DFT results

Compound, Space group, Case, Functional, Mean electron effective mass [electron masses]
BaCaBiBr, R-3m, -3% axial strain in the [1-100] direction, LDA (VWN), 0.20